First-principles data

With SevenNet-l3i5 (machine-learned potential), we obtain for tetragonal Mg₂KRbF₆ (P4/mmm, no. 123) a lowest optical-branch frequency at the BZ center (negative for an imaginary mode) of 101.4 1/cm.